DFT results

1. 4H-SiC, substitutional Rh impurity at the Si site (Rh_Si), 4H polytype, hexagonal (h) Si site, charge +1, no free-carrier scattering, averaged over directions: PBEsol (partly with r2SCAN force constants) + T-matrix and Boltzmann transport (remark: the same calculation in r2SCAN missed its lab check on dopants that give free carriers; the defect's scattering is probably a little low; from a small supercell, whose images affect the defect strongly) critical defect concentration for a 10% drop in κL at 300 K 1.1e+18 cm⁻³, critical defect concentration for a 50% drop in κL at 300 K 4.5e+19 cm⁻³